compound & symmetry & functional & result \\
\hline
Rb2SnCl2F2 & I4/mmm, tetragonal & r2SCAN + spin-orbit coupling & valence spin splitting 0.00 meV; valence spin splitting coefficient α 0.00 eV Å; conduction spin splitting 0.00 meV; conduction spin splitting coefficient α 0.00 eV Å \\
Mn4GeS8 & R-3m & r2SCAN meta-GGA & resistivity times mean free path along worst axis 33.3 ×10⁻¹⁶ Ω m²; spin polarisation of current 91 % \\
K8Au2O3 & C2/m, monoclinic & r2SCAN+rVV10 & formation energy -0.84 eV/atom \\
ThAu2Al2 & P4/nmm, tetragonal & r2SCAN meta-GGA & bulk modulus 126 GPa \\
Tm6Ni2Ga & Immm & r2SCAN meta-GGA & mean Bader charge (Tm) 0.99 e; mean Bader charge (Ni) -1.90 e; mean Bader charge (Ga) -2.14 e \\
RhTe6I3 & R-3c, rhombohedral & r2SCAN+rVV10 & energy above hull 0.0 meV/atom; cohesive energy 2.76 eV/atom; density 6.04 g/cm³; formation energy with spin-orbit coupling -0.232 eV/atom \\
Na3TcO4 & P2/c, monoclinic & r2SCAN meta-GGA & field gradient Vzz (Tc) -7.01 ×10²¹ V/m²; field gradient's asymmetry (Tc) 0.08; quadrupole coupling size (Tc) 21.9 MHz; highest NQR line (Tc) 3.64 MHz \\
CsRbSiSe2S & C2/m, monoclinic & r2SCAN+rVV10 & hole mass (along b) 3.0 m_e; hole mass (normal to the bc plane) 3.4 m_e; hole mass (along c) 5.1 m_e \\
Fe5Co6Ge & Immm & r2SCAN meta-GGA & states at the Fermi level 0.26 per eV per atom \\
Ta2Ir2InSb & I-42d, tetragonal & r2SCAN shifted to the HSE06 gap & calculated onset above band gap 0.42 eV; onset of direct absorption at 10 per μm 2.34 eV; direct absorption at 589 nm 2.8 per μm; efficiency of an ideal solar cell 0.5 μm thick by direct absorption 21.5 % \\
VRhPd2 & Pmmn, orthorhombic & r2SCAN meta-GGA & mean Bader basin volume (V) 9.6 Å³; mean Bader basin volume (Rh) 15.7 Å³; mean Bader basin volume (Pd) 15.5 Å³ \\
La3Rh4Ge4 & I-43m, cubic & r2SCAN meta-GGA & interband ε2 (0.5 eV) 33; interband ε2 (0.75 eV) 31; interband ε2 (1 eV) 31; interband ε2 (1.25 eV) 24; interband ε2 (1.5 eV) 25; interband ε2 (2 eV) 17 \\